formula  symmetry  method  E_form [eV/atom]
monoclinic CuAgNb₂O₆  P2₁  SevenNet-0 (machine-learned potential)  -1.80